DFT results

formula & space group & functional & remark & formation energy per atom [eV atom⁻¹] \\
\hline
IrSiSe & P21/c & r2SCAN+rVV10 & - & -0.6 \\
rhombohedral ZrTiNSe & R3m & GGA-PBEsol & - & -1.5 \\
Ga4PN2Sb & P-4m2 & MACE-MPA-0 (machine-learned potential) & - & -0.1 \\
CuSc3As2Te2 & P-4m2 & r²SCAN & - & -0.9 \\
tetragonal ZrRu$_4$Si$_3$ & P4/mmm & TM & - & -0.8 \\
Cs3Tl2InO6 & C2/m & MACE-MPA-0 (machine-learned potential) & - & -1.2 \\
cubic Cs$_2$HgSe & Fm$\bar{3}$m & vdW-DF & - & -1.1 \\
tetragonal NbRh$_2$Pd & P4/mmm & r2SCAN-L & - & -0.4 \\
SnBi4S7 & P-3m1 & r2SCAN+SOC & doubtful: it includes the strain energy of another functional's geometry & -0.3 \\
rhombohedral Ag$_2$Cu$_3$Ge & R$\bar{3}$m & HSE & doubtful: it includes the strain energy of another functional's geometry & 0.0 \\
hexagonal TiW$_3$CN$_3$ & P$\bar{6}$m2 & r²SCAN & - & -0.8 \\
Pd2Cl3F5 & Cm & r²SCAN & - & -1.0 \\